DFT results

An In atom (bonded to 5 O; 2.92 Å from the defect) at an O vacancy (charge +2; the missing O was bonded to 2 In and 1 Ga; nearest metals In at 2.6 Å, In at 2.6 Å, Zn at 2.8 Å, In at 2.9 Å and Ga at 3.1 Å) in non-crystalline InGaZnO4 formed by cooling at 270 kelvin per picosecond was studied in HSE06 on r²SCAN geometries (remark: such values missed their lab check, which had only other elements; a learned potential made the glass), where its quadrupole coupling C_Q of ¹¹⁵In equals 487 MHz.